Simulation summary

formula	space group	system	theory	remark	substitution energy E_sub [eV]
CuY₅Te₄	I4/m	copper-site silver (Ag_Cu), 1/4 substitution	DFT-r2SCAN	-	0.0
Ni₃Ta	P6₃/mmc	tantalum-site vanadium, 1/6 substitution	PET-OMat-S (machine-learned potential)	-	0.6
PbTiSr₂O₆	P2₁/c	oxygen-site fluorine (F_O) (site 2 of 3), 1/24 substitution	SevenNet-0 (machine-learned potential)	-	-1.8
FeBi2O6	P42/mnm	Si substituting for Bi, 1 in 8	GAM	doubtful: it includes the strain energy of another functional's geometry	-2.6
Zn₃CdS₃Se	Pma2	cadmium-site indium (In_Cd), 1/4 substitution	TM	doubtful: it includes the strain energy of another functional's geometry	1.3
Zr2Cu2P3	P-1	As substituting for P (next to 4 Cu and 3 Zr), 1 in 12	GAM	doubtful: it includes the strain energy of another functional's geometry	0.8
Mo3S4	R-3	V substituting for Mo, 1 in 12	DFT-r2SCAN	-	-0.7
AlZr₃N₂	P6₃/mmc	zirconium-site tin (Sn_Zr) (6-fold site), 1/24 substitution	DFT-PBEsol	doubtful: the cell's symmetry or starting geometry may have kept it from a lower structure	6.9